r2SCAN predicts that orthorhombic CrAlZr6O2 in Amm2, no. 38 has a length of lattice vector a of 8.830 angstrom, a lattice parameter b of 3.351 angstrom, a c of 11.40 angstrom, a crystal density of 6.480 g/cm^3, an average nearest-neighbor distance ⟨d_NN⟩ of 2.395 angstrom and a smallest first-neighbour distance of zirconium of 2.277 angstrom.
HSE06 gives Sr3Sc4O9 in R3 a theoretical minimum vertical band gap of 5.443 eV.
r2SCAN gives hexagonal Ta4SrO11 in P6322, no. 182 an electron effective mass of 1.70 mₑ.
r2SCAN+D3(BJ) predicts that triclinic C14H10P4 in P-1, no. 2 has a theoretical minimum vertical band gap of 2.347 eV.
optB88-vdW predicts that monoclinic C6H4BrNO3 in P21/c, no. 14 (at 2 gigapascals) has an electron effective mass of 1.96 mₑ.
PBEsol predicts that V3FeCo4 in I4/mmm has a crystal density of 8.471 g/cm^3, an average nearest-neighbor distance ⟨d_NN⟩ of 2.458 angstrom, a length of lattice vector a of 3.534 angstrom, a c of 13.95 angstrom and a mean V-site bond distance (CN = 12) of 2.496 angstrom.
PBEsol gives monoclinic InAg2Ni3 in C2, no. 5 an atomic volume of 14 Å^3/atom.
PBEsol gives monoclinic NiPtGe2 in Pm, no. 6 ((100) in-plane biaxial strain of -1.2%) a theoretical band-gap energy of 0.0 eV.
AM05 gives orthorhombic Ti2SrO4 in Cmcm, no. 63 a DOS within ~0.4 eV of E_F of 0.467 states/eV per atom.
optB88-vdW gives cubic barium titanium oxide (at 4 gigapascals) a theoretical band-gap energy of 1.8 eV. In experiments on BaTiO3 (Pm-3m) at ambient pressure, the band gap is 3.41 eV (thermal gap from high-temperature equilibrium conductivity (above 600 C), conductivity minimum vs PO2).
r2SCAN+D3(BJ)-ATM+SOC predicts that cubic ZnRh7 in Fm-3m, no. 225 has an atomic volume of 14 Å^3/atom.
r2SCAN gives Sc3AsOS2 in C2/m an atomic volume of 19 Å^3/atom.
PBEsol gives tetragonal AgCoLa2Mg in P4/mmm, no. 123 an atomic volume of 26 Å^3/atom.
LDA+U predicts that tetragonal CrMgSi4O10 in P4/ncc, no. 130 has a maximum atom-resolved spin moment of 3.673 μ_B.
PBEsol gives tetragonal Sn4Ir5Hf in P4/mmm, no. 123 a theoretical band-gap energy of 0.0 eV.
PBEsol predicts that AlB2-type magnesium diboride has a θ_D from elastic constants of 1059 K. In the lab, it shows a Debye temperature of 965 K (polycrystal, calorimetric).